Simulation summary

With transition-state theory on rev-vdW-DF2//r2SCAN+rVV10, we obtain for the reaction Mo(CO)6 → Mo(CO)6* (between the inhibitors) at a full inhibitor layer of C6H6 (bound by C6H6 → C6H5* + ½ H2; 2.6 per nm²) on clean (110) facet of Mo (1.54 nm² supercell, gas pressure 10 Pa) (remark: not checked against measurements; from a constrained structure, not a true saddle; the inhibitors move aside, over an unknown barrier; the top may be a constrained point on the way into the layer; with estimated vibrations) an Arrhenius activation energy of the surface reaction starting from the adsorbed state at 250 °C of 0.78 eV, a log10 of the rate constant from the adsorbed state in s⁻¹ at 250 °C of 3.3, a decadic logarithm of the reverse reaction rate constant, k in s⁻¹, at 250 °C of -13.0 and a decadic logarithm of the reaction probability per incident molecule at 250 °C of -9.9.

Calculations on the reaction O-H* + MoF6 → O-MoF5* + HF at a full inhibitor layer of ethanol (bound by EtOH + OH* → C2H5O* + H2O; 3.4 per nm²), less one molecule per cell, on a-SiO2 with a surface OH coverage of 4.1 per nm² (1.45 nm² supercell, gas pressure 10 Pa) with transition-state theory on HSE06-D3(BJ)//r2SCAN+rVV10 (remark: not checked against measurements; one patch of a glass that a learned potential made; the slab has a lower form; with estimated vibrations) yield an Arrhenius activation energy of the surface reaction starting from the adsorbed state at 400 °C of 0.60 eV, a log10 of the rate constant from the adsorbed state in s⁻¹ at 400 °C of 6.0, a decadic logarithm of the reverse reaction rate constant, k in s⁻¹, at 400 °C of 11.9 and a decadic logarithm of the reaction probability per incident molecule at 400 °C of -7.6.

With transition-state theory on rev-vdW-DF2//r2SCAN+rVV10, we obtain for the reaction HfCpCl3 → Hf(C5H5)Cl2* + Cl* (HfCpCl3 = trichloro(cyclopentadienyl)hafnium) at a full inhibitor layer of butanethiol (bound by BuSH → C4H9* + S* + ½ H2; 2.7 per nm²), less one molecule per cell, on bare W(110) (1.48 nm² cell, gas at 10 Pa) (remark: not checked against measurements; with estimated vibrations) an Arrhenius activation energy of the surface reaction starting from the adsorbed state at 250 °C of 0.36 eV, a log10 of the rate constant from the adsorbed state in s⁻¹ at 250 °C of 9.7, a decadic logarithm of the reverse reaction rate constant, k in s⁻¹, at 250 °C of 9.0 and a log₁₀ of the forward reaction rate per surface site (s⁻¹) at 250 °C, back reaction ignored of 4.1.

Calculations on the reaction O-H* + MoCl5 → O-MoCl4* + HCl at a full inhibitor layer of acetylacetone (enol) (bound by Hacac + OH* → C5H7O2* + H2O; 3.0 per nm²), less one molecule per cell, on hydroxylated monoclinic ZrO2(-111) with 4.5 bridging OH nm⁻² (1.33 nm² supercell, gas pressure 10 Pa) with transition-state theory on optB88-vdW//r2SCAN+rVV10 (remark: not checked against measurements; from a constrained structure, not a true saddle; the reference layer relaxed to a lower form; the top may be a constrained point on the way into the layer; with estimated vibrations) yield an Arrhenius activation energy of the surface reaction starting from the adsorbed state at 400 °C of 0.51 eV, a log10 of the rate constant from the adsorbed state in s⁻¹ at 400 °C of 7.4, a decadic logarithm of the reverse reaction rate constant, k in s⁻¹, at 400 °C of 4.7 and a decadic logarithm of the reaction probability per incident molecule at 400 °C of -3.3.

With transition-state theory on r2SCAN+rVV10, we obtain for the reaction Ge-H* + BCl3 → Ge-Cl* + BHCl2 on dimerized Ge(100)-(2×1) surface saturated with one H atom per dimer atom (1.28 nm² supercell, gas pressure 10 Pa) (remark: this method missed its lab check on sticking probabilities) an Arrhenius activation energy of the surface reaction starting from the adsorbed state at 250 °C of 0.50 eV, a log10 of the first-order pre-exponential factor for reaction of the adsorbed species in s⁻¹ at 250 °C of 12.6, a log10 of the rate constant from the adsorbed state in s⁻¹ at 250 °C of 7.8, a decadic logarithm of the reverse reaction rate constant, k in s⁻¹, at 250 °C of 7.4 and a decadic logarithm of the reaction probability per incident molecule at 250 °C of -6.6.

With transition-state theory on optB88-vdW//r2SCAN+rVV10, we obtain for the reaction Ru(tmm)(CO)3 → C7H5O3Ru* + H* (by C-H scission; Ru(tmm)(CO)3 = tricarbonyl(trimethylenemethane)ruthenium) at a full inhibitor layer of trimethylamine (bound by NMe3 → C3H8N* + ½ H2; 3.2 per nm²) on clean (0001) facet of Ru (1.57 nm² supercell, gas pressure 10 Pa) (remark: not checked against measurements; with estimated vibrations) an Arrhenius activation energy of the surface reaction starting from the adsorbed state at 250 °C of 1.46 eV, a log10 of the rate constant from the adsorbed state in s⁻¹ at 250 °C of -1.6, a decadic logarithm of the reverse reaction rate constant, k in s⁻¹, at 250 °C of 8.3 and a decadic logarithm of the reaction probability per incident molecule at 250 °C of -12.6.

Calculations on the reaction HfCp2Me2 → Hf(C5H5)Me2* + C5H5* (HfCp2Me2 = bis(cyclopentadienyl)dimethylhafnium) on clean TiN(100) (1.16 nm² supercell, gas pressure 10 Pa) with transition-state theory on rev-vdW-DF2//r2SCAN+rVV10 (remark: this method missed its lab check on sticking probabilities) yield an Arrhenius activation energy of the surface reaction starting from the adsorbed state at 250 °C of 1.28 eV, a log10 of the rate constant from the adsorbed state in s⁻¹ at 250 °C of -0.1, a decadic logarithm of the reverse reaction rate constant, k in s⁻¹, at 250 °C of -0.1 and a log₁₀ of the forward reaction rate per surface site (s⁻¹) at 250 °C, back reaction ignored of -7.4.

With transition-state theory on rev-vdW-DF2//r2SCAN+rVV10, we obtain for the reaction OH* + aniline → NHPh* + H2O on a-TiO2 with a surface OH coverage of 4.1 per nm² (1.46 nm² supercell, gas pressure 10 Pa) (remark: this method missed its lab check on sticking probabilities; one patch of a glass that a learned potential made) an Arrhenius activation energy of the surface reaction starting from the adsorbed state at 250 °C of 0.92 eV, a log10 of the rate constant from the adsorbed state in s⁻¹ at 250 °C of 3.7, a decadic logarithm of the reverse reaction rate constant, k in s⁻¹, at 250 °C of 8.0 and a decadic logarithm of the reaction probability per incident molecule at 250 °C of -4.7.

With transition-state theory on rev-vdW-DF2//r2SCAN+rVV10, we obtain for the reaction NH2* + benzotriazole → C6H4N3* + NH3 on amorphous Si3N4 with 4.3 NH2 and 4.3 NH per 100 Å² of surface (1.16 nm² supercell, gas pressure 10 Pa) (remark: this method missed its lab check on sticking probabilities; its edge-sharing tetrahedra may be unusually reactive; one patch of a glass that a learned potential made; the saddle may be that of another motion; the slab has a lower form) an Arrhenius activation energy of the surface reaction starting from the adsorbed state at 250 °C of 1.14 eV, a log10 of the rate constant from the adsorbed state in s⁻¹ at 250 °C of 1.9, a decadic logarithm of the reverse reaction rate constant, k in s⁻¹, at 250 °C of 4.2 and a decadic logarithm of the reaction probability per incident molecule at 250 °C of -6.3.

Calculations on the reaction O-H* + MoO2Cl2 → O-MoO2Cl* + HCl at a full inhibitor layer of chlorotrimethylsilane (bound by SiMe3Cl + H* → SiC3H9* + HCl; 2.7 per nm²), less one molecule per cell, on a-Al2O3 with a surface OH coverage of 7.2 per nm² (1.11 nm² supercell, gas pressure 10 Pa) with transition-state theory on r2SCAN+rVV10 (remark: not checked against measurements; one patch of a glass that a learned potential made; the slab has a lower form; with estimated vibrations) yield an Arrhenius activation energy of the surface reaction starting from the adsorbed state at 400 °C of 1.10 eV, a log10 of the first-order pre-exponential factor for reaction of the adsorbed species in s⁻¹ at 400 °C of 13.2, a log10 of the rate constant from the adsorbed state in s⁻¹ at 400 °C of 5.0, a decadic logarithm of the reverse reaction rate constant, k in s⁻¹, at 400 °C of 8.7, an activation energy from the local Arrhenius slope for gaseous product desorption at 400 °C of 0.35 eV and a log10 of the prefactor of desorption of the gaseous product in s⁻¹ at 400 °C of 15.6.

Calculations on the reaction O-H* + Hf(NMe2)4 → O-Hf(NMe2)3* + HNMe2 (Hf(NMe2)4 = tetrakis(dimethylamido)hafnium) at a full inhibitor layer of hexamethyldisilazane (bound by SiMe3(NHSiMe3) + H* → SiC3H9* + SiC3H11N; 2.5 per nm²), less one molecule per cell, on amorphous HfO2 with 6.7 OH per nm² (1.19 nm² cell, gas at 10 Pa) with transition-state theory on HSE06-D3(BJ)//r2SCAN+rVV10 (remark: not checked against measurements; from a constrained structure, not a true saddle; one patch of a glass that a learned potential made; the top may be a constrained point on the way into the layer; with estimated vibrations) yield an Arrhenius activation energy of the surface reaction starting from the adsorbed state at 250 °C of 0.20 eV, a log10 of the rate constant from the adsorbed state in s⁻¹ at 250 °C of 10.2 and a decadic logarithm of the reaction probability per incident molecule at 250 °C of 0.0.

Calculations on the reaction [C4H9O3P]H* + MoCl5 → [C4H9O3P]MoCl4* + HCl at a full inhibitor layer of butylphosphonic acid (bound by BuPO3H2 + H* → PC4H10O3* + H2; 5.1 per nm²) on dimerized Si(100)-(2×1) surface saturated with one H atom per dimer atom (1.18 nm² supercell, gas pressure 10 Pa) with transition-state theory on optB88-vdW//r2SCAN+rVV10 (remark: not checked against measurements; from a constrained structure, not a true saddle; its electronic state is in doubt; the true top may be higher; with estimated vibrations) yield an Arrhenius activation energy of the surface reaction starting from the adsorbed state at 400 °C of 2.62 eV, a log10 of the rate constant from the adsorbed state in s⁻¹ at 400 °C of -6.9 and a decadic logarithm of the reaction probability per incident molecule at 400 °C of -17.6.

Calculations on the reaction [C4H9S]* + Ru(tmm)(CO)3 → [C4H9S]Ru(tmm)(CO)2* + CO (Ru(tmm)(CO)3 = tricarbonyl(trimethylenemethane)ruthenium) at a full inhibitor layer of butanethiol (bound by BuSH + OH* → C4H9S* + H2O; 3.8 per nm²), less one molecule per cell, on model Ru native oxide: disordered RuO2 overlayer on Ru(0001), 3.8 OH per nm² (1.57 nm² supercell, gas pressure 10 Pa) with transition-state theory on optB88-vdW//r2SCAN+rVV10 (remark: not checked against measurements; an unconfirmed saddle; its electronic state is in doubt; one patch of a glass that a learned potential made; the reference layer relaxed to a lower form; with estimated vibrations) yield an Arrhenius activation energy of the surface reaction starting from the adsorbed state at 250 °C of 1.86 eV, a log10 of the rate constant from the adsorbed state in s⁻¹ at 250 °C of -5.5, a decadic logarithm of the reverse reaction rate constant, k in s⁻¹, at 250 °C of 5.4 and a decadic logarithm of the reaction probability per incident molecule at 250 °C of -17.1.

With transition-state theory on rev-vdW-DF2//r2SCAN+rVV10, we obtain for the reaction HfCl4 → HfCl3* + Cl* at a full inhibitor layer of ethanol (bound by EtOH → C2H5O* + ½ H2; 4.7 per nm²) on bare Cu(111) (1.48 nm² cell, gas at 10 Pa) (remark: not checked against measurements; from a constrained structure, not a true saddle; includes a rearrangement of the surface; the inhibitors move aside, over an unknown barrier; the top may be a constrained point on the way into the layer; with estimated vibrations) an Arrhenius activation energy of the surface reaction starting from the adsorbed state at 250 °C of 0.54 eV, a log10 of the rate constant from the adsorbed state in s⁻¹ at 250 °C of 8.8, a decadic logarithm of the reverse reaction rate constant, k in s⁻¹, at 250 °C of -11.1 and a decadic logarithm of the reaction probability per incident molecule at 250 °C of -5.7.

Calculations on the reaction Hf(NMe2)4 → C8H23HfN4* + H* (by C-H scission; Hf(NMe2)4 = tetrakis(dimethylamido)hafnium) at a full inhibitor layer of bis(dimethylamino)dimethylsilane (bound by SiMe2(NMe2)2 → SiC6H17N2* + ½ H2; 1.2 per nm²), less one molecule per cell, on bare Pt(111) (1.67 nm² cell, gas at 10 Pa) with transition-state theory on optB88-vdW//r2SCAN+rVV10 (remark: not checked against measurements; with estimated vibrations) yield an Arrhenius activation energy of the surface reaction starting from the adsorbed state at 250 °C of 1.09 eV, a log10 of the rate constant from the adsorbed state in s⁻¹ at 250 °C of 2.6, a decadic logarithm of the reverse reaction rate constant, k in s⁻¹, at 250 °C of 2.1 and a decadic logarithm of the reaction probability per incident molecule at 250 °C of 0.0.

With transition-state theory on optB88-vdW//r2SCAN+rVV10, we obtain for the reaction O-H* + HfCl4 → O-HfCl3* + HCl at a full inhibitor layer of (dimethylamino)trimethylsilane (bound by SiMe3(NMe2) + H* → SiC3H9* + C2H7N; 3.4 per nm²) on amorphous InGaZnO4 with 6.9 OH per nm² (1.16 nm² cell, gas at 10 Pa) (remark: not checked against measurements; from a constrained structure, not a true saddle; one patch of a glass that a learned potential made; the slab has a lower form; the true top may be higher; with estimated vibrations) an Arrhenius activation energy of the surface reaction starting from the adsorbed state at 250 °C of 1.60 eV, a log10 of the rate constant from the adsorbed state in s⁻¹ at 250 °C of -4.9 and a decadic logarithm of the reaction probability per incident molecule at 250 °C of -17.7.